Computed values

Crystal	Space group	System	Functional	Remark	Highest optical phonon frequency at Γ [1/cm]
ZrTi2Se6	R-3	+3% biaxial strain in the (0001) plane	GFN1-xTB (tight binding)	doubtful: it relaxed to a cell whose proportions differ from the given one's by over 8%; without LO-TO splitting	222
orthorhombic ordered Ta₁.₅Nb₂.₅Pt	Amm2	+2.4% [010]/[100] shear strain	PET-MAD-S 1.6 (machine-learned potential)	without LO-TO splitting	227
BeAg2I4	I-42m	-	r2SCAN	without LO-TO splitting	417
orthorhombic Mg₂PbSnTe₄	Pmm2	-	PBEsol	without LO-TO splitting	195
orthorhombic RbCu₂VS₄	Ama2	+2.25% [100]/[010] shear strain	MACE-MPA-0 (machine-learned potential)	without LO-TO splitting	438
CdClI	P3m1	-	r²SCAN+rVV10	without LO-TO splitting	189
orthorhombic Cd₂Hg₂SSeTe₂	Cmm2	-	PET-OMAD-S (machine-learned potential)	without LO-TO splitting	246
tetragonal RbK₂ReO₄	I4̄	+1.6% biaxial strain in (001), no Poisson relaxation	HSE06	without LO-TO splitting	872